the reaction LaCl<sub>3</sub>(PH<sub>3</sub>)(g) → LaCl<sub>3</sub>(g) + PH<sub>3</sub>(g) was studied in PBE0-D3(BJ)//ωB97X-D3(BJ) (remark: not checked against measurements), where its ΔE<sub>diss</sub>(0 K) equals 0.69 eV. Within ωB97M-V//ωB97X-D3(BJ), the gas-phase dissociation SOBr → SBr + O (remark: not checked against measurements) is found to have a ΔE<sub>diss</sub>(0 K) of 4.64 eV. Within ωB97M-V//ωB97X-D3(BJ), the gas-phase dissociation CuCp(py) → CuCp + pyridine (py: pyridine) (remark: not checked against measurements) is found to have a ΔE<sub>diss</sub>(0 K) of 1.52 eV. Within r²SCAN-D4//ωB97X-D3(BJ), the gas-phase dissociation Ir(thd)(CO) → Ir(thd) + CO (thd: 2,2,6,6-tetramethyl-3,5-heptanedionato) (remark: not checked against measurements) is found to have a ΔE<sub>diss</sub>(0 K) of 3.45 eV. the gas-phase dissociation Rh(acac)(C2H4)2 → Rh(C2H4)2 + acac (acac: acetylacetonato) was studied in B2GP-PLYP-D3(BJ)//ωB97X-D3(BJ) (remark: not checked against measurements), where its ΔE<sub>diss</sub>(0 K) equals 3.96 eV. the gas-phase dissociation InMe2(iPr) → InMe2 + iPr was studied in r²SCAN-D4//ωB97X-D3(BJ) (remark: not checked against measurements), where its ΔE<sub>diss</sub>(0 K) equals 1.95 eV. cleavage of the SiOF–Br bond in gas-phase SiOFBr was studied in CCSD(T)//ωB97X-D3(BJ) (remark: not checked against measurements), where its ΔE<sub>diss</sub>(0 K) equals 3.66 eV. the reaction Al(SiH<sub>3</sub>)<sub>3</sub>(g) → Al(SiH<sub>3</sub>)<sub>2</sub>(g) + SiH<sub>3</sub>(g) was studied in ωB97M-V//ωB97X-D3(BJ) (remark: not checked against measurements), where its ΔE<sub>diss</sub>(0 K) equals 2.90 eV. the gas-phase dissociation ZrS → Zr + S was studied in PBE0-D3(BJ)//ωB97X-D3(BJ) (remark: not checked against measurements; a ground state's spin is unsure; an atom's spin-orbit lowering may be too small), where its ΔE<sub>diss</sub>(0 K) equals 5.77 eV. Within B2GP-PLYP-D3(BJ)//ωB97X-D3(BJ), the gas-phase dissociation GeMe3(O2CH) → GeMe2(O2CH) + CH3 (remark: not checked against measurements) is found to have a ΔE<sub>diss</sub>(0 K) of 3.45 eV. cleavage of the TaI<sub>2</sub>–I bond in gas-phase TaI<sub>3</sub> was studied in PBE0-D3(BJ)//ωB97X-D3(BJ) (remark: not checked against measurements; a ground state's spin is unsure), where its ΔE<sub>diss</sub>(0 K) equals 3.39 eV. Within PBE0-D3(BJ)//ωB97X-D3(BJ), the gas-phase dissociation RhCp(C2Me2) → RhCp + MeC≡CMe (C2Me2: 2-butyne) (remark: not checked against measurements) is found to have a ΔE<sub>diss</sub>(0 K) of 2.59 eV. cleavage of the CHI<sub>2</sub>–Br bond in gas-phase CHBrI<sub>2</sub> was studied in ωB97M-V//ωB97X-D3(BJ) (remark: not checked against measurements), where its ΔE<sub>diss</sub>(0 K) equals 2.45 eV. the gas-phase dissociation OsO2F2 → OsOF2 + O was studied in CCSD(T)//ωB97X-D3(BJ) (remark: not checked against measurements; some of this molecule's thresholds have a large triples correction), where its ΔE<sub>diss</sub>(0 K) equals 4.68 eV. the gas-phase dissociation Ag(PMe3) → Ag + PMe3 was studied in B2GP-PLYP-D3(BJ)//ωB97X-D3(BJ) (remark: not checked against measurements), where its ΔE<sub>diss</sub>(0 K) equals 0.55 eV. cleavage of the GeF<sub>3</sub>–H bond in gas-phase GeHF<sub>3</sub> was studied in r²SCAN-D4//ωB97X-D3(BJ) (remark: not checked against measurements), where its ΔE<sub>diss</sub>(0 K) equals 3.46 eV.